| Formula | Symmetry | Case | Method | Result |
|---|---|---|---|---|
| GaTiZnZr | I$\bar{4}$m2 | -3.6% biaxial strain in the (001) plane | DFT (r2SCAN) | lattice strain Δd/d$_0$ of the (001) planes 4.481 % |
| BaSnCu2P2 | P-3m1 | - | SevenNet-0 (machine-learned potential) | compression modulus 73 GPa |